Computed values

Q: What does r2SCAN+SOC give for Mn₂OsC₆As₆ in P-31m, trigonal?
A: The density of states within about 0.4 eV of the Fermi level is 0.138 states/eV per atom, the largest spin moment on one atom is 4.239 μB and the largest orbital moment on one atom, in size is 0.027 μB.

Task: estimate the rMS-RPBEl result for Ca₂Mg₃Ga in R-3m, rhombohedral.
Answer: density of states within about 0.4 eV of the Fermi level 0.597 states/eV per atom

Task: estimate the HSE06 hybrid DFT result for BaZrAu₂Ga₂ in Amm2, orthorhombic.
Answer: density of states within about 0.4 eV of the Fermi level 0.330 states/eV per atom

Q: What does HSE06 hybrid DFT give for Mg₂CdSc₆Hg₃ in Cmmm, orthorhombic?
A: The density of states within about 0.4 eV of the Fermi level is 0.596 states/eV per atom.

Q: What does r2SCAN meta-GGA give for In₄BiN₃ in P-43m, cubic?
A: The density of states within about 0.4 eV of the Fermi level is 0.416 states/eV per atom, the shear modulus (Hill average) is 20.94 GPa, the Young's modulus (Hill average) is 58.36 GPa, the highest zone-centre vibration of the computed cell is 410.0 cm⁻¹, the energy of mixing from InN and InBi in the F-43m structure is 404.1 meV/atom and the Poisson's ratio (Hill average) is 0.393.

Q: What does GGA-PBEsol give for MgCu₂Zn₃ in Cmmm, orthorhombic?
A: The density of states within about 0.4 eV of the Fermi level is 0.286 states/eV per atom and the highest zone-centre vibration of the computed cell is 310.3 cm⁻¹.

Task: estimate the PBEsol+D3(BJ) result for GePb₃C₃Sn in Cm, monoclinic.
Answer: density of states within about 0.4 eV of the Fermi level 0.107 states/eV per atom

Task: estimate the HSE06 hybrid DFT result for BaCaIn₂N₂ in Imma, orthorhombic (lattice fixed to that of BaSrIn₂N₂).
Answer: density of states within about 0.4 eV of the Fermi level 0.144 states/eV per atom